Calculated properties

At the DFT-r2SCAN level, a Zn atom (bonded to 4 O; to 5 O without the defect; 3.64 Å from the defect) at interstitial H (charge -1; as a hydroxyl; nearest metals Ga at 2.6 Å, Ga at 2.6 Å, Zn at 3.1 Å, Zn at 3.1 Å and Zn at 3.2 Å) in amorphous InGaZnO₄ generated with a cooling rate of 3 K/ps (remark: not checked against measurements; a learned potential made the glass; metals trap two of the electrons, and in HSE06 such forms are almost never as stable as charge +1; includes a lasting rearrangement of the glass; without the cell's charged background, about 0.2 eV higher per unit of positive charge; with the core hole its sign may differ) shows an initial-state Zn 1s binding-energy shift (relative to its element's mean in the defect-free film) of 0.71 eV and an initial-state Zn 1s binding-energy shift (relative to the same atom without the defect) of 0.78 eV.